Computed values

YSc3P4 (space group Cmmm) by r2SCAN → states at the Fermi level per eV per atom of its element (Y 4d) 0.11, states at the Fermi level per eV per atom of its element (Sc 3d) 0.11, states at the Fermi level per eV per atom of its element (P 3p) 0.080
rhombohedral LaCu2Ag (space group R-3m, no. 166) by r2SCAN → states at the Fermi level per eV per atom of its element (La 5d) 1.52, states at the Fermi level per eV per atom of its element (La 4f) 0.10, states at the Fermi level per eV per atom of its element (Cu 3d) 0.10, states at the Fermi level per eV per atom of its element (Ag 4d) 0.059
TiVPd4 (space group Pmmm) by r2SCAN → states at the Fermi level per eV per atom of its element (Ti 3d) 1.50, states at the Fermi level per eV per atom of its element (V 3d) 1.56, states at the Fermi level per eV per atom of its element (Pd 4d) 0.31
LaRhPdAl2 (space group P4/nmm) by r2SCAN → states at the Fermi level per eV per atom of its element (La 5d) 0.84, states at the Fermi level per eV per atom of its element (La 4f) 0.070, states at the Fermi level per eV per atom of its element (Pd 4d) 0.19, states at the Fermi level per eV per atom of its element (Rh 4d) 0.20, states at the Fermi level per eV per atom of its element (Al 3p) 0.46
hexagonal BaCu2In (space group P63/mmc, no. 194) by r2SCAN → states at the Fermi level per eV per atom of its element (Ba 5d) 0.71, states at the Fermi level per eV per atom of its element (Cu 3d) 0.13, states at the Fermi level per eV per atom of its element (In 5s) 0.036, states at the Fermi level per eV per atom of its element (In 5p) 0.92
trigonal Y2Au6Al (space group P-3m1, no. 164) by r2SCAN → states at the Fermi level per eV per atom of its element (Y 4d) 0.67, states at the Fermi level per eV per atom of its element (Au 5d) 0.071, states at the Fermi level per eV per atom of its element (Al 3p) 0.37
BaPd6Sn4 (space group P-6m2) by r2SCAN → states at the Fermi level per eV per atom of its element (Ba 5d) 0.59, states at the Fermi level per eV per atom of its element (Pd 4d) 0.26, states at the Fermi level per eV per atom of its element (Sn 5s) 0.051, states at the Fermi level per eV per atom of its element (Sn 5p) 0.46
CaIr3Ga4 (space group P4/mmm) by r2SCAN → states at the Fermi level per eV per atom of its element (Ca 3d) 0.15, states at the Fermi level per eV per atom of its element (Ir 5d) 0.55, states at the Fermi level per eV per atom of its element (Ga 4s) 0.038, states at the Fermi level per eV per atom of its element (Ga 4p) 0.31
tetragonal Tb2Au2Sn (space group P4/mbm, no. 127) by r2SCAN → states at the Fermi level per eV per atom of its element (Tb 5d) 0.51, states at the Fermi level per eV per atom of its element (Au 5d) 0.042, states at the Fermi level per eV per atom of its element (Sn 5s) 0.028, states at the Fermi level per eV per atom of its element (Sn 5p) 0.28
tetragonal ScPd5Zn4 (space group P4/mmm, no. 123) by r2SCAN → states at the Fermi level per eV per atom of its element (Sc 3d) 0.46, states at the Fermi level per eV per atom of its element (Pd 4d) 0.14, states at the Fermi level per eV per atom of its element (Zn 3d) 0.006
Sr2CuZn4Ge3 (space group P-4m2) by r2SCAN → states at the Fermi level per eV per atom of its element (Sr 4d) 0.34, states at the Fermi level per eV per atom of its element (Cu 3d) 0.084, states at the Fermi level per eV per atom of its element (Zn 3d) 0.012, states at the Fermi level per eV per atom of its element (Ge 4s) 0.014, states at the Fermi level per eV per atom of its element (Ge 4p) 0.37
FeRu3O6 (space group Cmmm) by r2SCAN+U → states at the Fermi level per eV per atom of its element (Fe 3d) 0.010, states at the Fermi level per eV per atom of its element (Ru 4d) 0.92, states at the Fermi level per eV per atom of its element (O 2p) 0.097
monoclinic Ta6Mo2Os (space group C2/m, no. 12) by r2SCAN → states at the Fermi level per eV per atom of its element (Ta 5d) 0.37, states at the Fermi level per eV per atom of its element (Mo 4d) 0.31, states at the Fermi level per eV per atom of its element (Os 5d) 0.19
orthorhombic Sc2CuB6 (space group Pbam, no. 55) by r2SCAN → states at the Fermi level per eV per atom of its element (Sc 3d) 0.43, states at the Fermi level per eV per atom of its element (Cu 3d) 0.34, states at the Fermi level per eV per atom of its element (B 2p) 0.21
orthorhombic Ca6Rh2Pt (space group Immm, no. 71) by r2SCAN → states at the Fermi level per eV per atom of its element (Ca 3d) 0.38, states at the Fermi level per eV per atom of its element (Rh 4d) 0.42, states at the Fermi level per eV per atom of its element (Pt 5d) 0.13
monoclinic Sc4COS2 (space group P2/m, no. 10) by r2SCAN → states at the Fermi level per eV per atom of its element (Sc 3d) 0.62, states at the Fermi level per eV per atom of its element (C 2p) 0.066, states at the Fermi level per eV per atom of its element (O 2p) 0.049, states at the Fermi level per eV per atom of its element (S 3p) 0.064